Simulation summary

## AuNb₄SiC₂ in P6̄m2, (112̄0) surface, 4.8 Å slab
HSE06 hybrid DFT results
E_vac − E_F: 3.98 eV

## Hf4C2AsSe in P-6m2, (11-20) surface, 5.1 Å film
v2-sregTM results
E_vac − E_F: 3.85 eV

## aluminium arsenate (AlAsO₄) in Cmmm, (100) surface, 9.0 Å slab
vdW-DF-cx results
E_vac − E_F: 7.63 eV

## InY₃Mg₂ in P4/mmm, (110) surface, 8.0 Å slab
r²SCAN+D3(BJ)-ATM results
E_vac − E_F: 3.75 eV

## Nb₂Ta₂Ti in C2/m, (100) surface, 6.7 Å slab
r2SCAN meta-GGA results
E_vac − E_F: 3.86 eV

## Nb₃CN₂ in P2₁, (010) surface, 15.6 Å slab
r2SCAN meta-GGA results
E_vac − E_F: 3.48 eV

## GaPtCoMn in F4̄3m, (110) surface, 4.2 Å slab
DFT (PBEsol) results
E_vac − E_F: 4.69 eV

## V6Mo2Mn in C2/m, (001) surface, 18.9 Å film
r2SCAN meta-GGA results
E_vac − E_F: 3.56 eV

## Rh₂CaGeP in I4mm, (100) surface, 8.0 Å slab
HSE06 hybrid DFT results
E_vac − E_F: 3.95 eV

## Cu₂Pt in P3̄m1, (112̄0) surface, 4.0 Å slab
DFT (PBEsol) results
E_vac − E_F: 4.94 eV

## AlAu in P4/nmm, (101) surface, 8.8 Å slab
DFT-LDA results
E_vac − E_F: 4.50 eV

## CaGe₂P₂ in R3̄m, two-dimensional structure, 2-layer-thick film
TM results
remark: doubtful
E_vac − E_F: 3.89 eV

## Ga₂PtY₂ in C2/m, (010) surface, 6.4 Å slab
r2SCAN meta-GGA results
E_vac − E_F: 3.83 eV

## In₂Cu₂Sb in C2/m, (100) surface, 4.3 Å slab
r2SCAN meta-GGA results
E_vac − E_F: 4.64 eV

## IrY₂Ge, (010)-oriented slab, thickness: approx. 8 Å, indexing: ordered cell, substitution: Rh for outermost Ir
rev-vdW-DF2 results
E_vac − E_F: 3.76 eV

## Ga₆Mn₅ in Immm, (001) surface, 17.7 Å slab
HSE12 results
E_vac − E_F: 4.25 eV

## VZr₂Se₆, two-dimensional structure
DFT-LDA results
E_vac − E_F: 5.80 eV

## WNb₂TaC₄ in R3m, (112̄0) surface, 4.7 Å slab
r2SCAN meta-GGA results
E_vac − E_F: 4.22 eV

## La₃GeS₂ in Immm, (001) surface, 6.3 Å slab
rMS-RPBEl results
E_vac − E_F: 1.98 eV

## tin ditelluride (SnTe₂) in P3̄m1, (0001) surface, 11.4 Å slab
HSE06 hybrid DFT results
E_vac − E_F: 5.07 eV

## Zr2NbBi in P4/mmm, (110) surface, 12.9 Å film
r²SCAN+SOC results
E_vac − E_F: 4.05 eV

## Ti2As in I4/mmm, (001) surface, 7.0 Å film
r2SCAN meta-GGA results
E_vac − E_F: 3.10 eV

## MoVTaC₂ in R3m, (112̄0) surface, 6.0 Å slab
N12 results
E_vac − E_F: 3.61 eV

## Na₂K in P6₃/mmc, (101̄0) surface, 19.0 Å slab
HSE06 hybrid DFT results
E_vac − E_F: 2.43 eV